First-principles data

Formula  Symmetry  Theory  Remark  ΔE (vs. F-43m phase) [meV per atom]
HfPtGe  P-62m  HSE06  doubtful: it includes the strain energy of another functional's geometry  132.3
ZrPtGe  P63mc, No. 186  HSEsol  doubtful: it includes the strain energy of another functional's geometry  52.81
CuGaAl  I4mm, No. 107  HSE06  doubtful: it includes the strain energy of another functional's geometry  106.5
HfAuAl  P-6m2  SCAN  doubtful: it includes the strain energy of another functional's geometry  58.51